Computed values

Nb₂CN (#227) by DFT (r2SCAN) (remark: doubtful: it includes the strain energy of another functional's geometry) => energy relative to the P4/mmm order -39.41 meV/atom